Simulation summary

PET-OMAD-S (machine-learned potential) run on wurtzite InAs in P63mc, (10-10) surface, 11.2 Å film finished: E_surf = 0.46 J m-2 [measured: InAs (F-43m): surface energy 0.43 J/m² (single crystal, (110) face, indentation)]
TPSS run on BaMn2Sb2 in I4/mmm, #139, strontium at the barium position, 1-in-5 replacement finished: maximum atom-resolved spin moment = 3.606 Bohr magnetons